First-principles data

| Formula | Symmetry | Case | Functional | Result |
|---|---|---|---|---|
| Zr₄CuSe₄S₄ | F-43m, cubic | (001) surface, film thickness 15.6 Å | r2SCAN | WF 4.58 eV |
| zirconium nickel phosphide Zr₂NiP₂ | P6₃/mmc, hexagonal | (11-20) surface, film thickness 7.5 Å | r2SCAN | E_surf 2.10 J/m² |